Simulation summary

GGA-PBEsol gives HfTaRh6 [P4/mmm] a lowest optical phonon at the zone centre (negative if imaginary) of 117.1 cm⁻¹, a resistivity from phonons at 300 K (in the basal plane) of 8.427 μΩ cm, a resistivity from phonons at 300 K (along c) of 9.028 μΩ cm, an electron-phonon coupling constant λ of 0.249 and an electrons' mean free path at 300 K of 11.79 nm. HSEsol predicts that SrRh2B2N [I4/mmm] (at 10 GPa) has a density of states within about 0.2 eV of the Fermi level of 0.132 states/eV per atom. HSE predicts that Fr2NaGaF6 [Fm-3m] has a calculated smallest direct gap of 7.737 eV. HSEsol+SOC gives Sr5Mg [P-6m2] a calculated band gap of 0.00 eV. PET-OMAD-S (machine-learned potential) gives Al3As2N [Cmc21] a transverse speed of sound in a polycrystal of 3.527 km/s and an elastic Debye temperature of 450.5 K. rev-vdW-DF2 gives SnBiO2I [I4mm] a formation energy of -1.32 eV/atom. r²SCAN+rVV10 gives NaMoAl2F6 [Fm-3m] an electron effective mass of 0.48 m_e. LDA predicts that yttrium orthoferrite [R-3c] (remark: doubtful) has a formation energy of -2.79 eV/atom.